tetragonal Ba2 Bi2 P1 Sc2 (#139)
functional: r²SCAN+rVV10
enthalpy of formation: -1.2 eV/atom

tetragonal Bi1 Pd1 Rh1 (#129)
functional: r²SCAN
principal EFG component V_zz at the Rh site: 1.48 ×10²¹ V/m²
Rh quadrupolar asymmetry parameter η_Q: 0.00
principal EFG component V_zz at the Pd site: -4.09 ×10²¹ V/m²
Pd quadrupolar asymmetry parameter η_Q: 0.00
Pd quadrupolar coupling constant C_Q (absolute value): 65.3 MHz
highest ν_NQR(Pd): 19.6 MHz